crystal	system	method	remark	result
amorphous oxide of In and Ga in the atomic ratio 1:2	O atom (bonded to 2 In and 1 Ga at 1.81 to 2.18 Å), pristine structure from quench run 2	HSE06 on r²SCAN geometries	such values missed their lab check; a learned potential made the glass	¹⁷O quadrupole coupling C_Q (eQV_zz/h) 5.28 MHz
amorphous InGaZnO_x (In/Ga/Zn molar ratio 5/1/6)	O atom (bonded to 1 In and 3 Zn; 3.65 Å from the defect) at interstitial H (charge -1; as a hydroxyl; nearest metals Zn at 2.3 Å, In at 2.6 Å, In at 2.8 Å, Zn at 2.9 Å and In at 2.9 Å)	DFT-r2SCAN	such values missed their lab check; a learned potential made the glass; it may ionize in a larger cell; metals trap two of the electrons, and in HSE06 such forms are almost never as stable as charge +1	¹⁷O quadrupole coupling C_Q (eQV_zz/h) -2.63 MHz; η$_{Q}$ 0.39
InGaZnO$_{4}$ quenched into the amorphous state at 3 K ps⁻¹	O atom (bonded to 3 In and 1 Ga; 3.14 Å from the defect) at interstitial H (charge -1; as H on metal; nearest metals Zn at 1.8 Å, Zn at 2.0 Å, Ga at 2.0 Å, Ga at 2.8 Å and Zn at 3.1 Å)	LAK on r²SCAN geometries	such values missed their lab check; a learned potential made the glass; usually not the lowest form at this charge	¹⁷O quadrupole coupling C_Q (eQV_zz/h) -2.23 MHz
amorphous InGaZnO_x (In/Ga/Zn molar ratio 2/2/1)	O atom (bonded to 3 In and 1 Zn; 3.57 Å from the defect) at interstitial H (charge -1; as H on metal; nearest metals Ga at 1.6 Å, In at 1.9 Å, Ga at 2.7 Å, Zn at 3.1 Å and Ga at 3.2 Å)	DFT-r2SCAN	such values missed their lab check; a learned potential made the glass; usually not the lowest form at this charge; the sign means little, as η is near 1	¹⁷O quadrupole coupling C_Q (eQV_zz/h) 2.76 MHz; η$_{Q}$ 0.93
amorphous InGaZnO_x (In/Ga/Zn molar ratio 1/3/6)	O atom (bonded to 3 Ga at 1.87 to 1.91 Å), pristine structure from quench run 3	HSE06 on r²SCAN geometries	such values missed their lab check; a learned potential made the glass	¹⁷O quadrupole coupling C_Q (eQV_zz/h) 5.84 MHz
amorphous InGaZnO_x (In/Ga/Zn molar ratio 2/3/1)	O atom (bonded to 1 In and 2 Ga; 3.67 Å from the defect) at interstitial H (charge -1; as a hydroxyl; nearest metals Ga at 2.4 Å, In at 2.6 Å, Ga at 2.6 Å, In at 3.0 Å and Zn at 3.1 Å)	HSE06 on r²SCAN geometries	such values missed their lab check; a learned potential made the glass; metals trap two of the electrons, and in HSE06 such forms are almost never as stable as charge +1	¹⁷O quadrupole coupling C_Q (eQV_zz/h) 5.70 MHz
amorphous In-Ga-Zn oxide (In:Ga:Zn = 2:1:1)	O atom (bonded to 2 In and 1 Ga; 3.61 Å from the defect) at an O vacancy holding one H (charge +1; as H on metal; the missing O was bonded to 2 In and 1 Ga; nearest metals In at 2.1 Å, In at 2.4 Å, Zn at 2.6 Å, Ga at 2.7 Å and Zn at 3.1 Å)	LAK on r²SCAN geometries	such values missed their lab check; a learned potential made the glass	¹⁷O quadrupole coupling C_Q (eQV_zz/h) 5.48 MHz
amorphous InGaZnO_x (In/Ga/Zn molar ratio 3/1/1)	O atom (bonded to 3 In at 2.08 to 2.17 Å), pristine structure from quench run 3	r²SCAN with semicore states	such values missed their lab check; a learned potential made the glass	¹⁷O quadrupole coupling C_Q (eQV_zz/h) -4.08 MHz
amorphous Ga$_{2}$O$_{3}$	O atom (bonded to 3 Ga at 1.79 to 2.22 Å), pristine structure from quench run 2	r²SCAN with semicore states	such values missed their lab check; a learned potential made the glass	¹⁷O quadrupole coupling C_Q (eQV_zz/h) 5.76 MHz
amorphous InGaZnO_x (In/Ga/Zn molar ratio 2/1/2)	O atom (bonded to 3 In; 3.37 Å from the defect) at an O vacancy (charge 0; the missing O was bonded to 3 In and 1 Ga; nearest metals Ga at 1.8 Å, In at 2.0 Å, In at 2.4 Å, In at 2.5 Å and Ga at 3.5 Å)	HSE06 on r²SCAN geometries	such values missed their lab check; a learned potential made the glass	¹⁷O quadrupole coupling C_Q (eQV_zz/h) 6.05 MHz
amorphous oxide of In and Ga in the atomic ratio 1:5	O atom (bonded to 1 In and 2 Ga at 1.90 to 2.14 Å), pristine structure from quench run 1	DFT-r2SCAN	such values missed their lab check; a learned potential made the glass	¹⁷O quadrupole coupling C_Q (eQV_zz/h) 4.09 MHz; η$_{Q}$ 0.58
amorphous oxide of In and Zn in the atomic ratio 1:5	O atom (bonded to 1 In and 3 Zn at 1.94 to 2.14 Å), pristine structure from quench run 2	LAK on r²SCAN geometries	such values missed their lab check; a learned potential made the glass	¹⁷O quadrupole coupling C_Q (eQV_zz/h) 1.53 MHz